First-principles data

At the DFT-LDA level, MnCoPt3Ni3 (P-4m2) (-2.25% biaxial strain in the (001) plane, other dimensions held) shows a density of states within about 0.2 eV of the Fermi level of 1.392 states/eV per atom, a spin polarisation near the Fermi level of 40.67 %, a largest spin moment on one atom of 2.594 μB, an energy relative to the unstrained cell of 22.34 meV/atom and a mean in-plane stress, positive in tension of -14.10 GPa.